DFT-PBEsol run on diffusion of the N vacancy along the Σ13 (31-40) twin boundary in WC-type TaN (remark: not checked against measurements) finished: segregation energy from the same defect in bulk TaN (negative if bound) = -2.50 eV